Calculated properties

At the optB88-vdW level, ScAlN2 (11-20) (#156) (6.6 Å slab) shows an ionization potential (IP) of 4.6 eV.

According to HSE06, Ag2SnSe3 (010) (#44) (12.6 Å slab) has an ionization potential (IP) of 5.4 eV.

At the HISS level, a film, in (100) orientation, of Rb2AuCuTe2 (around 8 Å in thickness, indices relative to the ordered structure's axes, outermost Rb exchanged for Tl) shows an ionization potential (IP) of 5.4 eV.

According to PBEsol+D3, the (11-20) surface of MgCd4Te5 (R3m) (4.6 Å film) has an ionization potential (IP) of 5.5 eV.

At the HSE12s level, MgVO3 (010) (#63) (10.1 Å slab) shows an ionization potential (IP) of 7.6 eV.

According to r2SCAN, K2AuAgO4 (010) (#38) (10.7 Å slab) has an ionization potential (IP) of 4.1 eV.

At the PBEsol level, tetragonal YOCl (100) (#129) (9.7 Å slab) shows an ionization potential (IP) of 5.9 eV.

At the HISS level, a film, in (110) orientation, of Cs2Ga2As2O (around 8 Å in thickness, indices relative to the ordered structure's axes, outermost Cs exchanged for Rb) shows an ionization potential (IP) of 3.8 eV.

At the r2SCAN level, AmCl3 (10-10) (#176) (12.7 Å slab) shows an ionization potential (IP) of 6.9 eV.

At the PBEsol level, NaAcPo2 (10-10) (#166) (8.3 Å slab) shows an ionization potential (IP) of 4.2 eV.

At the LDA level, MgCdS2 (100) (#115) (18.3 Å slab) shows an ionization potential (IP) of 6.3 eV.

According to HSE06, α-HGaO2 (010) (#62) (4.5 Å slab) has an ionization potential (IP) of 9.6 eV.

At the r2SCAN level, NaTlO2 (101) (#141) (8.5 Å slab) shows an ionization potential (IP) of 4.9 eV.

At the vdW-DF2 level, In4P2AsSb (11-20) (#156) (6.4 Å slab) shows an ionization potential (IP) of 5.4 eV.

At the HSE06 level, beta-NaFeO2-type LiInS2 (100) (3.4 Å slab) shows an ionization potential (IP) of 6.8 eV.

According to r2SCAN+D3(BJ)-ATM, the (100) surface of AgAlO2 (Pna21) (13.4 Å film) has an ionization potential (IP) of 5.4 eV.

At the r2SCAN level, Hg5Se2Te3 (100) (#119) (4.5 Å slab) shows an ionization potential (IP) of 5.3 eV.

At the rev-vdW-DF2 level, a sheet of BiSeBr (P63mc) (4 layers) (remark: doubtful) shows an ionization potential (IP) of 6.7 eV.

According to r2SCAN+SOC, WSb2S (010) (#12) (4.8 Å slab) has an ionization potential (IP) of 4.4 eV.

According to r2SCAN, the (010) surface of ZnBi2O4 (C2/m) (8.5 Å film) has an ionization potential (IP) of 5.3 eV.

At the WC level, a film, in (110) orientation, of PbZrF6 (thickness ≈ 9 Å) shows an ionization potential (IP) of 8.5 eV.

According to HSE06, a film, in (100) orientation, of Cd3Zn2S5 (~8 Å thick ({110} of the parent cubic lattice)) has an ionization potential (IP) of 6.7 eV.

At the LDA level, the (11-20) surface of KICl2 (P63/mmc) (10.0 Å film) shows an ionization potential (IP) of 5.8 eV.

At the mBEEF level, CaAg2Se2 (11-20) (#164) (8.6 Å slab) shows an ionization potential (IP) of 5.0 eV.